{"formula": "Bi2Sb2Se3Te3", "sg": "R-3m, #166", "case": "ordered R-3m structure with 20% unlike-atom pairs", "xc": "r2SCAN+D3(BJ)", "relative energy vs. the R-3m ordering with 0% heteroatomic pairs [meV/atom]": 6.595}
{"formula": "Pb2Cd2SnSe5", "sg": "R3m, #160", "case": "ordered R3m structure with 12% unlike-atom pairs", "xc": "WC", "remark": "doubtful: it includes the strain energy of another functional's geometry", "relative energy vs. the R-3m ordering with 0% heteroatomic pairs [meV/atom]": -1.992}
{"formula": "Zr2WTi2C5", "sg": "R3m, #160", "case": "ordered R3m structure with 12% unlike-atom pairs", "xc": "HSE06 hybrid DFT", "remark": "doubtful: it includes the strain energy of another functional's geometry", "relative energy vs. the R-3m ordering with 0% heteroatomic pairs [meV/atom]": 2.519}
{"formula": "ScInSeTe2", "sg": "R-3m", "case": "R-3m order with 33% unlike pairs", "xc": "GAM", "remark": "doubtful: it includes the strain energy of another functional's geometry", "relative energy vs. the R-3m ordering with 0% heteroatomic pairs [meV/atom]": 8.782}